DFT results

TiSiO4 (space group I4_1md) (-0.75% (100) biaxial strain) was studied in MACE-MPA-0 (machine-learned potential), where its total energy per atom referenced to zero strain equals 2.150 meV/atom and its mean in-plane stress (negative in compression) equals -5.015 GPa.

InBP2 (space group P3m1) was studied in MS2, where its calculated bandgap energy equals 0.0 eV.

Within revTPSS, RuNiGeSi (space group P4mm) (with the lattice vectors of RuPtGeSi) is found to have an average DOS within approximately ±0.2 eV of the Fermi level of 0.394 states/eV per atom and an avg. Fermi velocity vF of 3.411 10⁵ m/s.

Within r²SCAN+D3(BJ), Sb4Se3Te3 (space group P-1) is found to have a maximum distance from Se to its first-shell neighbors of 3.139 Å.

Within MACE-MPA-0 (machine-learned potential), ruthenium cobalt platinum silicide (RuCoPtSi6) (space group I4mm) is found to have a frequency of the lowest Γ-point optical mode (negative values denote imaginary frequencies) of 77.59 1/cm.

Within DFT-PBEsol, tin nitride (Sn3N4) (space group I-43d) is found to have an atomic volume of 15 Å³ per atom.

Within DFT-PBEsol, NaLiMn2O4 (space group P2) (-1% uniaxial strain along [001]) is found to have a magnetic moment of 0.0 μB per atom.

AgCuNiSn intermetallic (space group F-43m) (+1.5% (001) biaxial strain) was studied in DFT (LDA), where its calculated bandgap energy equals 0.0 eV.